Computed values

Calculations on trigonal RhIrBaO6 (space group P312) (under 8 GPa pressure) with optPBE-vdW yield a mean atomic volume of 13.9 Å3/atom. With DFT-r2SCAN, we obtain for orthorhombic CuFe2Zr3 (space group Cmmm) (-1% biaxial strain parallel to (001)) a mean atomic volume of 16.0 Å3/atom.